Calculated properties

Within EAM (force field), Al₃Ni₂Pt (Fmm2) (+1.2% uniaxial strain parallel to [100]) is found to have an energy difference ΔE with respect to the unstrained lattice of 0.736 meV per atom and a σ (uniaxial, tension positive) of 1.318 GPa.

Within PET-OMat-S (machine-learned potential), ordered Ta₂.₅Nb₂.₅Ge₃ (Cm) ([010]–[100] shear strain: +2.4%) is found to have an energy difference ΔE with respect to the unstrained lattice of 3.922 meV per atom and a stress in shear of 3.086 GPa.

Within PET-OMat-S (machine-learned potential), SrSi6N8 (Imm2) (+4.5% shear strain between [001] and [100]) is found to have an energy difference ΔE with respect to the unstrained lattice of 9.114 meV per atom and a stress in shear of 5.168 GPa.

Within GFN1-xTB (tight binding), SnSi4 (Cm) (-1% biaxial strain in the (010) plane) is found to have an energy difference ΔE with respect to the unstrained lattice of 2.271 meV per atom and a mean in-plane stress (negative in compression) of -1.550 GPa.

Within PET-OMAD-S (machine-learned potential), InGa6Sb7 (R3m) (-1% uniaxial strain along [11-20]) is found to have an energy difference ΔE with respect to the unstrained lattice of 0.601 meV per atom and a σ (uniaxial, tension positive) of -0.652 GPa.

Within SevenNet-l3i5 (machine-learned potential), AsPSnZn (I2₁2₁2₁) (-0.75% uniaxial strain parallel to [001]) is found to have an energy difference ΔE with respect to the unstrained lattice of 0.214 meV per atom and a σ (uniaxial, tension positive) of -0.362 GPa.

Within GGA-PBEsol, a nanosheet of H₂O₂Zn (+0.5% in-plane biaxial strain) is found to have an energy difference ΔE with respect to the unstrained lattice of 0.151 meV per atom and a mean in-plane stress (σxx + σyy)/2 (negative in compression) of 0.449 N/m.

Within rev-vdW-DF2, Ge₂SSeSn₂Te₂ (Pm) (+3% biaxial strain parallel to (001), zero out-of-plane strain) (remark: doubtful) is found to have an energy difference ΔE with respect to the unstrained lattice of 10.13 meV per atom.